DFT results

O_{F} in Ba2BN2F in Pnma was studied in r2SCAN with HSE06 band edges (remark: further charges may be stable), where its charge-state transition level (0/-1) referenced to the VBM equals 0.60 eV and its charge-state transition level (0/-1) under the CBM equals 3.09 eV. Within r2SCAN with HSE06 band edges, Zn_{Li} in Li2Pt(IO3)6 in P3 (site 1a: 0 0 0) is found to have a number of singly occupied orbitals in the +1 charge state of 0.00, a number of singly occupied orbitals in the 0 charge state of 1 and a number of singly occupied orbitals in the -1 charge state of 0.00. The (Ge_{Zr} + Ti_{Zr}) complex in baddeleyite (zirconium dioxide) was studied in HSE06 (remark: the host may rearrange around Ge_Zr–Ti_Zr(+2); the host may rearrange around Ti_Zr(+2)), where its binding energy of the complex (Fermi level at the host's own trapped hole's level, energy cost of separating the pair) equals 0.26 eV. A (130) slab of tungsten molybdenum cobalt boride W2MoCoB3 in Cmcm (top layer 2 B, then W2B) was studied in r2SCAN, where its outward shift δz of outer B atoms with respect to mid-slab equals -0.04 Å. The (101) surface of Li2TiF6 in P42/mnm (ending in LiF over F, from the bulk band edges) was studied in HSE06, where its electron affinity χ equals 3.7 eV. A (101) slab of xenotime-type scandium arsenate (top layer Sc, then 2 O, from the bulk band edges) was studied in HSE06, where its electron affinity χ equals 1.8 eV. Se_{Hg} in mercury beryllium selenide HgBeSe2 in I-42d was studied in r2SCAN with HSE06 band edges (remark: further charges may be stable), where its zero-phonon line (ZPL) for electron capture at q = +1 equals 1.39 eV, its lattice reorganization energy λ (e⁻ capture, initial q = +1) equals 0.47 eV, its average phonon energy ⟨ħω⟩ for electron trapping at a defect of charge +1 equals 27 meV, its lower bound to the Huang-Rhys S factor for electron capture at a centre in charge state +1 equals 17.1, its classical barrier height E_b for radiationless electron capture at defect charge +1 equals 0.45 eV and its free-to-bound emission peak (radiative electron capture, initial q = +1) equals 0.92 eV. Within r2SCAN with HSE06 band edges, N on O's site in Ca2MgWO6 in P21/c (site 4e at 0.26 0.72 0.45, in the growth that favours it most) (remark: further charges may be stable) is found to have a defect formation energy at the valence band maximum (q = +3) of -2.31 eV, a defect formation energy at the valence band maximum (q = +2) of -1.21 eV, a defect formation energy at the valence band maximum (q = +1) of 0.79 eV, a defect formation energy at the valence band maximum (q = 0) of 2.56 eV and a defect formation energy at the valence band maximum (q = -1) of 4.53 eV. Li on Sr's site in SrY2Si3O10 in P-1 was studied in r2SCAN with HSE06 band edges (remark: further charges may be stable), where its zero-phonon line (ZPL) for electron capture at q = 0 equals 5.01 eV, its lattice reorganization energy λ (e⁻ capture, initial q = 0) equals 1.39 eV, its average phonon energy ⟨ħω⟩ for electron trapping at a defect of charge 0 equals 71 meV, its lower bound to the Huang-Rhys S factor for electron capture at a centre in charge state 0 equals 19.6, its classical barrier height E_b for radiationless electron capture at defect charge 0 equals 2.34 eV and its free-to-bound emission peak (radiative electron capture, initial q = 0) equals 3.61 eV. Se on Zn's site in Zn3In2Se6 in R3 (in the growth that favours it most) was studied in r2SCAN+rVV10 with HSE06 band edges (remark: further charges may be stable), where its formation energy for E_F in the middle of the band gap equals 1.35 eV. Within HSE06, the (B_{Si} + F_{C}) complex in 4H-silicon carbide (remark: shallow levels aren't counted) is found to have a highest stable charge state q_max of 2 e and a q_min (most negative stable charge) of 0 e. The chromium–palladium anti-site defect pair in chromium palladium nitride Cr3PdN in P-4m2 (charge: 0) was studied in r2SCAN, where its site-exchange energy for two neighboring atoms equals 2.18 eV. Li_{Mg} in chalcopyrite magnesium germanium phosphide was studied in HSE06 (remark: further charges may be stable), where its charge-state transition level (0/-1) referenced to the VBM equals 0.05 eV and its charge-state transition level (0/-1) under the CBM equals 2.06 eV. Within r2SCAN+rVV10 with HSE06 band edges, S_{P} in BaP4Te2 in Pnma (multiplicity 4, Wyckoff letter c, fractional position 0.1, 0.25, 0.67) (remark: further charges may be stable) is found to have a zero-phonon energy for hole capture at a centre of charge -1 of 0.86 eV, a structural relaxation energy after a defect of charge -1 captures a hole of 0.31 eV, a mean phonon energy of the q → q + 1 hole-capture transition with q = -1 of 17 meV, a lower bound to the Huang-Rhys S factor for hole capture at a centre in charge state -1 of 18.2, a classical hole capture barrier (q = -1) of 0.23 eV and an E_em (radiative h⁺ capture, initial charge -1) of 0.54 eV. Within r2SCAN+rVV10 on a learned potential's paths, migration of the Sr vacancy in intermetallic Sr3In2Bi4 in C2/c (path: the easiest that leads in all three directions) is found to have an E_m (3D) of 1.33 eV. Within r2SCAN, the (10-10) surface of Ba3ZnNb2O9 in P-3m1 (ending in half a plane of BaZnO over 2 O, from the bulk band edges) is found to have an ionization potential of 5.2 eV. Cr hopping between interstitial positions in aluminum oxide in C2/m (θ-phase, triply positive, unpaired electrons: 3) was studied in r2SCAN (remark: r2SCAN's barrier changed by +0.47 eV from the smaller supercell to the larger, so it may not be converged in the cell's size; In r2SCAN a form with the displaced host atom further from the guest, or the host further rearranged, lies up to 0.2 eV below the lowest compact form), where its migration energy along [0 1 0] equals 1.59 eV and its upper limit of the migration energy for three-dimensional diffusion equals 2.16 eV. Within r2SCAN+rVV10 with HSE06 band edges, Mn on Sn's site in Sr2SnS4 in Ama2 (remark: further charges may be stable) is found to have a number of singly occupied orbitals in the +1 charge state of 2, a number of singly occupied orbitals in the 0 charge state of 3, a number of singly occupied orbitals in the -1 charge state of 4 and a number of singly occupied orbitals in the -2 charge state of 5. A disordered solid solution of Cu2CdSiSe2S2 in Pmn21 was studied in r2SCAN, where its avg. NN spacing (Cu–Se) equals 2.43 Å, its avg. NN spacing (Cu–S) equals 2.30 Å, its avg. NN spacing (Cd–Se) equals 2.65 Å, its avg. NN spacing (Cd–S) equals 2.57 Å, its avg. NN spacing (Si–Se) equals 2.29 Å and its avg. NN spacing (Si–S) equals 2.16 Å. A random alloy of Ti0.5Cr1.5AlC in P63/mmc was studied in r2SCAN, where its alloy formation energy relative to the end members equals 24.7 meV per atom, its regular-solution interaction parameter equals 0.264 eV per shared site, its ρ equals 4.95 g/cm^3 and its excess volume over the linear Vegard interpolation between end members equals -0.4 %. Within r2SCAN+U, a (110) slab of yttrium vanadium oxide Y2VO5 in C2/c (top layer O, then VO) is found to have an outward shift δz of outer O atoms with respect to mid-slab of -0.30 Å. Pd(AsF6)2 in P-1 was studied in r2SCAN+rVV10, where its formation energy per atom equals -2.1 eV per atom. Cr on Bi's site in rhombohedral Bi2Te3 in R-3m was studied in HSE06, where its charge-state transition level (0/-1) referenced to the VBM equals 0.67 eV and its charge-state transition level (0/-1) under the CBM equals 0.19 eV. Within HSE06, Se_{Ga} in chalcopyrite copper gallium selenide in I-42d is found to have a zero-phonon line (ZPL) for electron capture at q = 0 of 0.74 eV, a lattice reorganization energy λ (e⁻ capture, initial q = 0) of 0.30 eV, an average phonon energy ⟨ħω⟩ for electron trapping at a defect of charge 0 of 23 meV, a lower bound to the Huang-Rhys S factor for electron capture at a centre in charge state 0 of 13.1, a classical barrier height E_b for radiationless electron capture at defect charge 0 of 0.17 eV and a free-to-bound emission peak (radiative electron capture, initial q = 0) of 0.45 eV. Within r2SCAN+rVV10 with HSE06 band edges, interstitial Sn in ZnSnSb2 in I-42d (remark: further charges may be stable) is found to have a charge-state transition level (+2/0) referenced to the VBM of 0.41 eV and a charge-state transition level (+2/0) under the CBM of 0.16 eV. VO(SeO3)·H2O in P-1 was studied in r2SCAN+U+rVV10, where its energy cost of exfoliation per unit area (ΔE_exf) equals 31.8 meV/Å², its E_exf equals 68 meV per atom, its exfoliation energy without layer relaxation equals 47.7 meV/Å² and its monolayer ionization energy equals 5.56 eV. Si_{Mg} in MgSiAsP in Cc (at the chemical potential limit most favorable to the defect) was studied in r2SCAN with HSE06 band edges, where its formation energy for E_F in the middle of the band gap equals 1.30 eV. Within r2SCAN with HSE06 band edges, v_{S} in copper scandium hafnium sulfide CuScHfS4 in Imma (8i site at (0.24, 0.25, 0.01), under the growth conditions most favorable for the defect) (remark: further charges may be stable) is found to have a defect formation energy at the valence band maximum (q = +2) of 0.39 eV, a defect formation energy at the valence band maximum (q = +1) of 1.26 eV and a defect formation energy at the valence band maximum (q = 0) of 2.16 eV. the yttrium gold telluride Y7Au2Te2 in Imm2 was studied in r2SCAN, where its minimum Y–Au interatomic distance equals 2.93 Å and its minimum Y–Te interatomic distance equals 3.14 Å. Within HSE06, a (110) slab of spinel ZnSc2S4 (top layer a half-occupied layer of ScS2, then ZnScS2, from the bulk band edges) is found to have an electron affinity χ of 5.1 eV. Within r2SCAN, Cl hopping between interstitial positions in yttrium aluminum garnet in Ia-3d (garnet, singly positive) is found to have a migration barrier in all three dimensions of 1.30 eV. Within HSE06, Ni_{Au} in Au2O(SeO3)2 in Pba2 is found to have a charge-state transition level (+1/0) referenced to the VBM of 0.36 eV, a charge-state transition level (+1/0) under the CBM of 2.63 eV, a charge-state transition level (0/-1) referenced to the VBM of 1.87 eV and a charge-state transition level (0/-1) under the CBM of 1.12 eV.